Q: What does r2SCAN meta-GGA give for Sr2(SO3)(SO4) (Cm)?
A: The highest LO frequency of the IR-active modes is 1182 cm⁻¹.

Task: estimate the r2SCAN and r2SCAN+rVV10 result for BaMg2BiSb (P3m1).
Answer: highest LO frequency of the IR-active modes 256 cm⁻¹

Task: estimate the r2SCAN meta-GGA result for Ba3YIrO6 (R-3c).
Answer: highest LO frequency of the IR-active modes 563 cm⁻¹

Task: estimate the r2SCAN meta-GGA result for Ba3NF3 (P21/m).
Answer: highest LO frequency of the IR-active modes 421 cm⁻¹

Task: estimate the r2SCAN meta-GGA result for weberite-type La3NbO7 (Pnma).
Answer: highest LO frequency of the IR-active modes 819 cm⁻¹

Q: What does r2SCAN meta-GGA give for SrCa3S4 (Cmmm)?
A: The highest LO frequency of the IR-active modes is 336 cm⁻¹.

Task: estimate the r2SCAN+U and HSE06 result for AlCrSbO6 (P42nm).
Answer: highest LO frequency of the IR-active modes 840 cm⁻¹

Task: estimate the r2SCAN+rVV10 and PBEsol+U result for AgCrP2Se6 (C2).
Answer: highest LO frequency of the IR-active modes 495 cm⁻¹

Q: What does r2SCAN meta-GGA give for NdEr3S6 (P21/m)?
A: The highest LO frequency of the IR-active modes is 354 cm⁻¹.

Q: What does r2SCAN and r2SCAN+rVV10 give for Cs3Bi (Fm-3m)?
A: The highest LO frequency of the IR-active modes is 74 cm⁻¹.

Q: What does r2SCAN meta-GGA give for BaSr2AlO4F (I4/mcm)?
A: The highest LO frequency of the IR-active modes is 796 cm⁻¹.

Q: What does r2SCAN meta-GGA give for Hf3O3N2 (Cmcm)?
A: The highest LO frequency of the IR-active modes is 780 cm⁻¹.